Within PET-OMAD-S (machine-learned potential), a nitrogen-for-carbon substitution in Ag₂Mg₂CO (space group R3m) ((0001) biaxial strain ε∥ = -0.8% (ordered-cell indexing), 1 of 4 sublattice sites) is found to have a ΔE_sub of -2.84 eV.
Within r2SCAN, a niobium-for-zirconium substitution (site 2 of 2) in ordered Hf₀.₂₅Zr₀.₇₅O₂ (space group Amm2) (1 in every 6 substituted) is found to have a ΔE_sub of 3.29 eV.
Within r²SCAN+rVV10, a phosphorus-for-sulfur substitution in Sb₂SSeTe (space group P1̄) (1 in every 6 substituted) (remark: doubtful: it includes the strain energy of another functional's geometry) is found to have a ΔE_sub of 1.19 eV.
Mg substituting for Cu in SnCuO2 (space group P4mm) (1 in 8) was studied in SevenNet-0 (machine-learned potential) (remark: doubtful: it includes the strain energy of another functional's geometry), where its ΔE_sub equals -3.40 eV.
A zirconium-for-yttrium substitution in YCoGa₅ (space group P4/mmm) (1 in every 4 substituted) was studied in PBEsol (remark: doubtful: it includes the strain energy of another functional's geometry), where its ΔE_sub equals 0.28 eV.
A barium-for-cesium substitution in ordered Cs₀.₅K₀.₅F (space group P4/mmm) (1 in every 8 substituted) was studied in PBE, where its ΔE_sub equals -0.10 eV.
A bismuth-for-molybdenum substitution in 2H-molybdenum diselenide (1 in every 8 substituted) was studied in LDA (remark: doubtful: it includes the strain energy of another functional's geometry), where its ΔE_sub equals 5.27 eV.
A zinc-for-indium substitution in InGaPAs (space group P3m1) (1 in every 9 substituted) was studied in PBEsol+D3(BJ) (remark: doubtful: it includes the strain energy of another functional's geometry), where its ΔE_sub equals 0.59 eV.
An aluminum-for-zirconium substitution in ZrNbS₃Te (space group P3m1) (1 in every 4 substituted) was studied in PBE+D3(BJ), where its ΔE_sub equals 1.02 eV.
Within r2SCAN, an oxygen-for-nitrogen substitution (site 3 of 4) in GeSi₂N₄ (space group R3m) (1 in every 16 substituted) is found to have a ΔE_sub of -0.11 eV.
A tantalum-for-chromium substitution in BaSrCr₂O₆ (space group Fm3̄m) (1 in every 8 substituted) was studied in PBEsol, where its ΔE_sub equals -4.17 eV.
Within r2SCAN, an antimony-for-silicon substitution (site 3 of 3) in ordered PtGe₀.₂₅Si₀.₇₅ (space group Pm) (1 in every 12 substituted) (remark: doubtful: it includes the strain energy of another functional's geometry) is found to have a ΔE_sub of 1.28 eV.
Fe substituting for Li in LiTi2O4 (space group I41/amd) (1 in 4) was studied in LDA (remark: doubtful: it includes the strain energy of another functional's geometry), where its ΔE_sub equals 4.07 eV.
An oxygen-for-phosphorus substitution in Al₂NP (space group C222) ((110) biaxial strain ε∥ = +0.8% (ordered-cell indexing), 1 of 8 sublattice sites) was studied in r2SCAN, where its ΔE_sub equals -3.38 eV.
Within PBE, Ag substituting for Li in LiRuGa2 (space group Fm-3m) (1 in 8) is found to have a ΔE_sub of 1.02 eV.
Within PBEsol, Se substituting for S (next to 1 Cd and 3 Zn) in CdZnS2 (space group P3m1) (1 in 18) is found to have a ΔE_sub of 0.16 eV.
A platinum-for-nickel substitution in NiIn₂ (space group I4/mcm) (1 in every 8 substituted) was studied in PBEsol, where its ΔE_sub equals -0.76 eV.
Zr substituting for Nb in Ti5NbN6 (space group P-3m1) (1 in 4) was studied in PET-OMat-S (machine-learned potential), where its ΔE_sub equals -1.52 eV.
A phosphorus-for-selenium substitution in ordered PbS₀.₇₅Se₀.₂₅ (space group Pmmm) (1 in every 4 substituted) was studied in SevenNet-l3i5 (machine-learned potential), where its ΔE_sub equals 1.31 eV.
Within MACE-MPA-0 (machine-learned potential), a bismuth-for-tellurium substitution (site 2 of 2) in Ba₂GeSe₂Te₂ (space group P2₁/m) (1 in every 8 substituted) is found to have a ΔE_sub of 1.42 eV.
Within MACE-MPA-0 (machine-learned potential), N substituting for C in Nb4C2PS (space group P-6m2) (under +2.4% of biaxial strain in the (0001) plane, 1 in 8) is found to have a ΔE_sub of -0.69 eV.
Within r2SCAN, a cadmium-for-gallium substitution in In₃GaSbP₃ (space group R3m) (1 in every 4 substituted) (remark: doubtful) is found to have a ΔE_sub of 0.83 eV.
Within PBE+D3(BJ), a tantalum-for-niobium substitution (site 4 of 4) in ordered NbSe₁.₇₅Te₀.₂₅ (space group P3m1) (1 in every 12 substituted) is found to have a ΔE_sub of 0.15 eV.
Within r2SCAN, a cadmium-for-gallium substitution in InGaNSb (space group R3m) (1 in every 7 substituted) (remark: doubtful) is found to have a ΔE_sub of 1.10 eV.